DFT results

bare Co(0001), ordered monolayer of the phosphonic acid C11H25O3P (R-PO(OH)2 → RPO3H* + ½ H2, R = undecyl), 3.81 molecules per nm², 1 per cell; optB88-vdW on rev-vdW-DF2 geometries (remark: not checked against measurements); monolayer formation energy per molecule from the uncoated substrate and the vapor (negative values favorable) -2.96 eV
superlattice built from repeated rutile TiO2/GeO2 (100) bilayers, alternating 1 and 3 cation planes, zero stress, space group P2/m, ideal rutile axes; DFT-LDA (remark: not checked against measurements); length of lattice vector a 4.438 Å; unit-cell dimension b 4.436 Å; cell parameter along the c axis 2.870 Å; V/f.u. 28.25 Å3; largest cell-angle deviation Δθ_max from 90° 0.1 deg
ZrO2, tetragonal, S.G. P42/nmc, cation sites 3.12% In and 3.12% Nb, zero pressure, one Zr30InNbO64 SQS; HSE06 hybrid DFT (remark: not checked against measurements); calculated electronic band gap (counting any defect levels) 5.09 eV
SiCl2OCH3 on Si-terminated NbSi2(10-12); r2SCAN+rVV10//rev-vdW-DF2 (remark: the same calculation in rev-vdW-DF2 missed its lab check); E_form relative to CH4, H2O, SiH4, HCl and H2 gases -2.72 eV
amorphous In-Zn oxide (In:Zn = 1:3), O atom (of a hydroxyl; neighbours Zn at 1.96 Å (which has 4 O), Zn at 2.10 Å (5 O), Zn at 2.13 Å (4 O); H at 0.981 Å; 0.98 Å from the defect) at interstitial H (charge +1; as a hydroxyl; nearest metals Zn at 2.5 Å, Zn at 2.5 Å, Zn at 2.6 Å, Zn at 2.6 Å and Zn at 2.6 Å); r2SCAN ΔSCF (remark: a learned potential made the glass; includes a lasting rearrangement of the glass; without the cell's charged background, about 0.2 eV higher per unit of positive charge); O 1s chemical shift in binding energy, referenced to the average of all O sites in the defect-free film 1.50 eV
beta-Ga2O3 (C2/m, no. 12), N interstitial (N_i), net charge +3 e; r2SCAN meta-GGA (remark: such values missed their lab check; metastable, as the same atoms form a lower defect); initial-state contribution to the O 1s XPS binding-energy shift from the pristine crystal, averaged over 2 atoms 4.1 Å from the defect centre 1.42 eV
β-N4Si3, C at the N position complexed with the O interstitial (C_N–O_i), charge 0, spin 1/2, on the N site with 3 Si at a mean 1.74 Å, about Cs symmetry, nucleus: N with 3 Si at 1.72 to 1.75 Å, 2.61 Å from the atom with the most spin, mean of 2 alike; r2SCAN on HSE06 geometries; e²Qq/h (¹⁴N) -2.48 MHz; site spin magnetisation (Voronoi-cell integration) 0.007 electrons
Si(100)-(2×1), with one H on each dimer atom, C atom (in C4H13N2Si; bonded to 3 H and N; one of 4 alike) of the adsorbed product of the step Si-H* + SiH(NMe2)3 → Si-SiH(NMe2)2* + HNMe2, coverage 0.85 per nm²; r2SCAN ΔSCF on r2SCAN+rVV10 geometries (remark: its lab check passed, but had no case like this; the product may have lower forms); C 1s binding energy (referenced to the vacuum level of the adsorbate-free surface, calibrated to one measured line) 290.06 eV
gas-phase formation of Cu(C2H5) and Al(C2H5)2Cl from CuCl and Al(C2H5)3 via ligand exchange; ωB97M-V//ωB97X-D3(BJ); Eckart κ(T) for the highest transition state at T = 100 °C 1; Eckart κ(T) for the highest transition state at T = 200 °C 1; Eckart κ(T) for the highest transition state at T = 300 °C 1; Eckart κ(T) for the highest transition state at T = 400 °C 1
cubic O3SrTi (Pm-3m, no. 221), Co at the Ti position (Co_Ti); r2SCAN with HSE06 band edges (remark: such peaks were too low in GaN; this method missed its lab check on levels); peak emission energy E_em for electron capture at charge 0 (if radiative) 1.45 eV
a-Al2O3 with a surface OH coverage of 7.2 per nm², reaction [C4H12NSi]* + Ru(tmm)(CO)3 → [C4H12NSi]Ru(tmm)(CO)2* + CO (Ru(tmm)(CO)3 = tricarbonyl(trimethylenemethane)ruthenium) at a full inhibitor layer of bis(dimethylamino)dimethylsilane (bound by SiMe2(NMe2)2 + H* → SiC4H12N* + C2H7N; 1.8 per nm²), less one molecule per cell,, A = 1.11 nm², P = 10 Pa; transition-state theory on optB88-vdW//r2SCAN+rVV10 (remark: not checked against measurements; an unconfirmed saddle; one patch of a glass that a learned potential made; the slab has a lower form; with estimated vibrations); log10 of the rate constant from the adsorbed state in s⁻¹ at 250 °C -5.8
dissociative (e,2e) ionization of gas-phase Sr(OH) to OH⁺ and neutral Sr; r2SCAN-D4//ωB97X-D3(BJ) (remark: not checked against measurements); 0 K thermochemical threshold energy 17.32 eV
Si0.5Ge0.5(100), with OH on each dimer's Si and H on its Ge, on alternate sides of the row, reaction O-H* + SiMe3(NMe2) → O-SiMe3* + HNMe2 (first ligand exchange), in-plane supercell area 1.22 nm²; RPBE//r2SCAN+rVV10 (remark: not checked against measurements; one random arrangement of the alloy); pre-reaction adsorption energy, negative when bound -0.02 eV; E_rxn (separated products vs. separated reactants) -0.61 eV; E_rxn at the most stable site found (separated products vs. separated reactants) -0.44 eV; pre-desorption reaction energy, from separated reactants to adsorbed products -0.54 eV; energy required to desorb the gaseous product -0.07 eV
monoclinic HfO2 (P21/c), interstitial Mo, charge -3, spin 1/2, about C1 symmetry, nucleus: Hf with 7 O at 2.06 to 2.34 Å and 1 Mo at 2.73 Å, 2.73 Å from the atom with the most spin; PBEsol on HSE06 geometries (remark: this charge is never the stable one); site spin magnetisation (Voronoi-cell integration) 0.044 electrons
gaseous RhCp(CNMe), name: (cyclopentadienyl)(methyl isocyanide)rhodium; r2SCAN-D4//ωB97X-D3(BJ) (remark: not checked against measurements; a ground state's spin is unsure); vertical ionization potential 6.16 eV; adiabatic ionisation energy 5.94 eV; vertical electron affinity 0.55 eV; AEA 1.31 eV
Cu substituting for one Al atom in the outermost atomic layer of Al-terminated θ-CuAl2(001); r2SCAN+rVV10 on rescaled rev-vdW-DF2 geometries (remark: the same calculation in rev-vdW-DF2 missed its lab check on pure metals); substitution energy of Cu for Al relative to bulk Cu and bulk Al 0.33 eV; segregation energy E_seg with respect to the same type of site at a depth of 4.7 Å (negative if this site is favoured) -0.01 eV
a shorted capacitor of wurtzite AlN (0001) between SrO-ended SrMoO3(001) electrodes, 8 cation planes thick, cubic perovskite SrMoO3 strained to fit the film, single domain; spin-polarized r2SCAN+rVV10 on geometries relaxed without spin (remark: the same calculation in HSE06 missed its lab check; an electrode reconstructed; an interface reacted; sensitive to spin); electron Schottky barrier height with polarization pointing away from the interface 4.05 eV; φ_Bn at the interface where P points from the film into the electrode -0.02 eV; depth of the valence-band maximum below the electrode Fermi level (P away from the interface) 0.76 eV; depth of the valence-band maximum below the electrode Fermi level (P toward the interface) 4.82 eV
neutral Hg atom interacting with a neutral Tl atom in vacuum, energetically lowest electronic state obtained; scalar-relativistic r2SCAN; energy gap between the two lowest electronic configurations found at 0.45 Å 0.61 eV; energy gap between the two lowest electronic configurations found at 0.6 Å 0.59 eV; energy gap between the two lowest electronic configurations found at 1.3 Å 0.68 eV; energy gap between the two lowest electronic configurations found at 1.5 Å 0.13 eV; energy gap between the two lowest electronic configurations found at 1.6 Å 0.54 eV; energy gap between the two lowest electronic configurations found at 2.4 Å 0.86 eV
rutile-structured TiO2 with Ti-site Hf substitution (1 in 8 f.u.), coherently strained (110) film, biaxial ε_∥ = -2%, C2/m symmetry; r2SCAN+rVV10 (remark: not checked against measurements; for one orientation of the dopants); effective coordination number of Hf 6; largest hafnium shift from the ideal position 0.00 Å; largest oxygen shift from the ideal position 0.11 Å
InP:S (F-43m, N_S = 7.3×10²⁰ cm⁻³, 3.7% of P sites), without spin-orbit coupling, r2SCAN+rVV10 cell size and shape kept as before doping, periodically spaced neutral dopants; LAK on r2SCAN geometries (remark: not checked against measurements); VBM shift upon doping, with host-core alignment -0.065 eV; fraction of spectral weight preserved at the valence band edge 97 %; S contribution to the valence band maximum 1.1 %; dopant-induced CB edge shift (host-core reference) -0.164 eV; fraction of spectral weight preserved at the conduction band edge 89 %; CBM weight on S 3.8 %
CH3N(CH2)CH3* → CH3N(CH)CH3* + H* on Ru(0001); RPBE//rev-vdW-DF2 (remark: not checked against measurements); reaction energy with each species adsorbed separately -0.22 eV
SiO2 on Si(001) (model 3), Si dangling bond (backed by three Si, a centre of the Pb family) near the interface, 0.9 Å into the Si from interface 1; r2SCAN meta-GGA (remark: one site in one model; the same calculation in HSE06 failed its lab check); defect level (0/-1) above E_V of silicon 0.59 eV
Al6Re (Cmcm, no. 63); DFT (PBEsol) (remark: not checked against measurements); (ħω_p,a)² 5.24 eV²; squared Drude plasma frequency (ħω_p)² along b 11.5 eV²; squared Drude plasma frequency (ħω_p)² along c 12.2 eV²
fluorinated bixbyite In2O3(111) with 3.4 F/nm², reaction InCl* + F* + SiCl4(g) → InCl2* + SiFCl3(g) at a top In atom (originally bonded to 3 O and 3 F), 1.78 nm² slab cell; rev-vdW-DF2//r2SCAN+rVV10 (remark: not checked against measurements; a state may be metastable); reaction energy of ligand uptake -0.78 eV